Calculated properties

At the PET-OMat-S (machine-learned potential) level, CoFe2Pb (space group F-43m) (remark: without LO-TO splitting) shows a highest zone-center phonon frequency of 209 cm-1. At the r²SCAN level, BiCu2LaO2Se2 (space group P4mm) (ε_biax = +1% in the (100) plane) (remark: without LO-TO splitting) shows a highest zone-center phonon frequency of 426 cm-1. At the HSE06+D3 level, AlSbSe3 (space group R3m) (remark: without LO-TO splitting) shows a highest zone-center phonon frequency of 337 cm-1. According to r²SCAN, chalcopyrite zinc tin antimonide (uniaxially strained by -3% along [110]) (remark: without LO-TO splitting) has a highest zone-center phonon frequency of 206 cm-1. At the PBEsol level, CaCuFTe (space group P4/nmm) (ε_biax = +1.5% in the (001) plane) (remark: without LO-TO splitting) shows a highest zone-center phonon frequency of 272 cm-1. At the PBEsol level, La2InGe3Al4 (space group Amm2) (remark: without LO-TO splitting) shows a highest zone-center phonon frequency of 304 cm-1. According to SevenNet-l3i5 (machine-learned potential), BaCaCdTe3 (space group Cmcm) (remark: without LO-TO splitting) has a highest zone-center phonon frequency of 152 cm-1. At the PBEsol level, half-Heusler AsHfRh (space group F-43m) (remark: without LO-TO splitting) shows a highest zone-center phonon frequency of 214 cm-1. At the r²SCAN level, AgCuSc2Se4 (space group Cm) (remark: without LO-TO splitting) shows a highest zone-center phonon frequency of 276 cm-1. At the PET-MAD-S 1.6 (machine-learned potential) level, SrCaCu2 (space group Fm-3m) (remark: without LO-TO splitting) shows a highest zone-center phonon frequency of 175 cm-1. According to r²SCAN, Hf2Ir6Pt3Zr (space group C2/m) (remark: without LO-TO splitting) has a highest zone-center phonon frequency of 214 cm-1. At the PBEsol level, CsNbO3 (space group P4mm) (remark: without LO-TO splitting) shows a highest zone-center phonon frequency of 857 cm-1. According to PET-MAD-S 1.6 (machine-learned potential), GaSc3Zn2 (space group P-3m1) (remark: without LO-TO splitting) has a highest zone-center phonon frequency of 224 cm-1. At the r²SCAN level, C2NiY (space group Amm2) (remark: without LO-TO splitting) shows a highest zone-center phonon frequency of 1369 cm-1. According to PBEsol, CsF6NaPb (space group P312) (remark: without LO-TO splitting) has a highest zone-center phonon frequency of 483 cm-1. According to PET-OMAD-S (machine-learned potential), B2NP (space group P3m1) (ε_biax = +3% in the (10-10) plane) (remark: without LO-TO splitting) has a highest zone-center phonon frequency of 887 cm-1. At the PET-OMAD-S (machine-learned potential) level, MgRb2Sb2Sr (space group P-4m2) (remark: without LO-TO splitting) shows a highest zone-center phonon frequency of 184 cm-1. At the rigid-ion Morse (force field) level, delafossite CuO2Sc (space group R-3m) (ε_biax = +0.5% in the (11-20) plane) (remark: without LO-TO splitting) shows a highest zone-center phonon frequency of 804 cm-1. According to HSE06, AlPd (space group Pmmn) (remark: doubtful: it relaxed to a cell whose proportions differ from the given one's by over 8%; without LO-TO splitting) has a highest zone-center phonon frequency of 311 cm-1. According to PET-OMAD-S (machine-learned potential), MgN2Ti (space group Pmmn) (remark: without LO-TO splitting) has a highest zone-center phonon frequency of 864 cm-1. According to CHGNet 0.3.0+D3(BJ) (machine-learned potential), MoS5Se3W3 (space group P3m1) (under uniaxial strain of +1.6% in the [11-20] direction, other dimensions fixed) (remark: without LO-TO splitting) has a highest zone-center phonon frequency of 384 cm-1. According to rVV10, Ga2SSe2 (space group Cm) (remark: without LO-TO splitting) has a highest zone-center phonon frequency of 325 cm-1. At the PBEsol level, Sn3SiGe4 (space group Cm) (+3% uniaxial strain along [001], other dimensions held) (remark: without LO-TO splitting) shows a highest zone-center phonon frequency of 322 cm-1. At the r²SCAN level, CdHg2SSe2 (space group Cmc21) (remark: without LO-TO splitting) shows a highest zone-center phonon frequency of 270 cm-1.